When Cr2O3 in Immm (spins up-up-down) is calculated with DFT-PBEsol, the average nearest-neighbor distance ⟨d$_{NN}$⟩ is 1.968 Å.